We ran r2SCAN+U on trigonal LiYMo₃O₈ in P3m1 and found that its average electron effective mass is 6.70 mₑ.
We ran r2SCAN+U on orthorhombic NbWO₄ in Cmmm and found that its average electron effective mass is 0.90 mₑ.
We ran r2SCAN meta-GGA on beta-quartz silicon(IV) oxide and found that its average electron effective mass is 0.53 mₑ. Experiment gives SiO2 (amorphous) an electron mass of 0.5 m_e (film, tunnelling effective mass, thermally grown thin oxide, Fowler-Nordheim tunnelling).
When monoclinic dibarium trisilicate (Ba₂Si₃O₈) in P2₁ is calculated with r2SCAN meta-GGA, the average electron effective mass is 0.48 mₑ.
We ran r2SCAN meta-GGA on orthorhombic YCuSnSe₃ in Cmcm and found that its average electron effective mass is 0.56 mₑ.
We ran r2SCAN+rVV10 on orthorhombic Freon 12 (CCl₂F₂) in Fdd2 and found that its average electron effective mass is 3.20 mₑ.
When K4Zr5O12 in P-3m1 is calculated with r2SCAN meta-GGA, the average electron effective mass is 1.90 mₑ.
When monoclinic AgC₅O₃NH₄S in C2 is calculated with r2SCAN+rVV10, the average electron effective mass is 4.50 mₑ.
When K6H4S in Cmcm is calculated with r2SCAN+rVV10, the average electron effective mass is 1.50 mₑ.
We ran r2SCAN+rVV10 on CsCa2Br5 in Immm and found that its average electron effective mass is 0.73 mₑ.
We ran r2SCAN meta-GGA on tetragonal RbK₂OsO₄ in I4̄m2 and found that its average electron effective mass is 13.00 mₑ.
When monoclinic C₁₀H₁₀N₄O in Cc is calculated with r2SCAN+rVV10, the average electron effective mass is 35.00 mₑ.